Q: What does r2SCAN give for a (105) slab of Zr2AgH3 (zirconium silver hydride) (space group P4/nmm, tetragonal)?
A: The vacuum work function is 3.9 eV.

Q: What does r2SCAN give for a (010) slab of ZrGa2Ge (zirconium gallium germanide) (space group Cmcm, orthorhombic)?
A: The vacuum work function is 5.0 eV.